DFT results

Compound	Space group	System	Method	Result
InScYN3	I4mm, no. 107	-	DFT (PBE)	E_f -1.06 eV per atom
Ti3SeS2	Cm, no. 8	+1.6% strain applied along the [100] axis	CHGNet 0.3.0 (machine-learned potential)	E_strain 1.030 meV/atom; uniaxial stress (+ tensile, − compressive) 1.338 GPa
MoW2S4Se2	-	nanosheet, isotropic in-plane strain of -1.5%	Stillinger-Weber (force field)	E_strain 6.151 meV/atom; avg. in-plane σ_2D (tension > 0) -2.326 N/m
wurtzite MgO	P63mc, no. 186	-2.4% strain applied along the [1-100] axis	DFT (PBEsol)	average strain perpendicular to the loading direction 1.012 %